DFT results

- zinc-blende GaAs in F-43m, As on Ga's site next to interstitial H, charge 0, spin 1/2, about C3v symmetry, nucleus: As with 3 Ga at 2.43 Å, 4.06 Å from the atom with the most spin: r2SCAN on HSE06 geometries (remark: this charge is never the stable one; the isotropic part lacks core polarization; in a test radical the isotropic part was over 25% off the all-electron value) isotropic part of the ⁷⁵As hyperfine interaction 132 MHz, ⁷⁵As anisotropic hyperfine constant b (A∥ = a + 2b) 22.0 MHz